formula & symmetry & case & method & result \\
\hline
tetragonal Sr$_{2}$OPo & P4/nmm, #129 & (100) surface, film thickness 9.6 Å & GGA-PBEsol & surface energy 0.62 J/m² \\
tetragonal lanthanum silver fluoride (LaAgF$_{4}$) & P4/mmm, #123 & (101) surface, film thickness 6.6 Å & r2SCAN+D3(BJ) & calculated band gap 3.42 eV \\